With r²SCAN-D4/SMD//B3LYP-D4 with 12 explicit outer waters, we obtain for the aqueous equilibrium [WOF5]⁻ + H2O ⇌ [WOF5(OH)]²⁻ + H⁺ (remark: the same calculation in ωB97M-V/SMD missed its lab check; the method's mean absolute error on like measurements is 2.6 log units) a pKa at 25 °C of 5.7. Calculations on the gas-phase reaction Si(CH3)2(N(CH3)2)2 + SiH3NHSiH3 → Si(CH3)2(N(CH3)2)(N(SiH3)2) + HN(CH3)2 (second reactant: a molecular model of an imide bridge; surface modeled: silicon nitride) with r²SCAN-D4//ωB97X-D3(BJ) (remark: not checked against measurements) yield a reaction enthalpy at 298 K of -20.9 kJ/mol. With LAK ΔSCF on r²SCAN geometries, we obtain for an O atom (of a hydroxyl; neighbours In at 2.14 Å (which has 5 O), In at 2.22 Å (6 O), In at 2.33 Å (5 O); H at 1.001 Å; 1.0 Å from the defect) at interstitial H (charge +1; as a hydroxyl; nearest metals In at 2.5 Å, In at 2.6 Å, In at 2.7 Å, In at 2.9 Å and In at 3.0 Å) in amorphous In-Zn oxide (In:Zn = 5:1) (remark: a learned potential made the glass; without the cell's charged background, about 0.2 eV higher per unit of positive charge) a core-level O 1s binding-energy shift (relative to its element's mean in the defect-free film) of 1.97 eV. Calculations on the gas-phase dissociative ionization e⁻ + SnMeCl2 → SnCl2 + CH3⁺ + 2 e⁻ with ωB97M-V//ωB97X-D3(BJ) (remark: not checked against measurements) yield a thermochemical threshold energy at 0 K of 10.71 eV. Calculations on Cuᵢ migration in Mo2 N1 in I4₁/amd with HSE06 on r²SCAN geometries (remark: not checked against measurements; the host's order may not be its lowest; the perfect host can distort, which makes this less sure; a lower, rearranged form of the interstitial may be missing; a hybrid on so coarse a k-mesh is unreliable in a metal) yield a migration barrier (in all three dimensions) of 2.21 eV. With LAK, we obtain for Mo1 Pt2 in Immm (r²SCAN geometry, a < b < c setting) (remark: the lattice has imaginary phonons at 295 K in one or more functionals) a mean Fermi velocity of 6.44 ×10⁵ m/s. With PBE0-D3(BJ)//ωB97X-D3(BJ), we obtain for the gas-phase dissociation SnMe2Cl2 → SnMe2Cl + Cl (remark: not checked against measurements) a bond dissociation energy at 0 K of 4.00 eV. Calculations on the gas-phase dissociative electron attachment e⁻ + TiMeF3 → TiMeF2 + F⁻ with CCSD(T)//ωB97X-D3(BJ) (remark: not checked against measurements) yield a thermochemical threshold energy at 0 K of 2.77 eV.